Simulation summary

Q: What does r2SCAN+rVV10 give for an atomically thin sheet of SnAt2?
A: The ionization potential is 5.6 eV.

Task: estimate the WC result for the (100) Na2CrO4 surface in I-42m (thickness t = 13.8 Å).
Answer: ionization potential 6.4 eV

Q: What does TASK give for the (010) K2PbSeTe surface in P21/m (thickness t = 6.8 Å)?
A: The ionization potential is 3.9 eV.

Task: estimate the PBEsol result for the (010) AgTlS surface in Pnma (thickness t = 6.5 Å).
Answer: ionization potential 4.9 eV